DFT results

GeHfO4 (Pmmn, #59) / SCAN (remark: doubtful: it includes the strain energy of another functional's geometry) / E_form -2.63 eV per atom
AsGaPTl (Pmm2, #25), biaxially strained by +0.75% in the (001) plane / DFT-PBE / E(ε) − E(0) 0.741 meV atom⁻¹ / average of the two in-plane principal stresses (tension taken as positive) 0.612 GPa